DFT results

Within HSE, orthorhombic CsYZnSe<sub>3</sub> (Cmcm) is found to have a magnetic moment of 0.00 μB/atom. orthorhombic LiSn<sub>2</sub>Se<sub>3</sub> (Immm) was studied in linear response in r²SCAN, where its λ equals 1.32.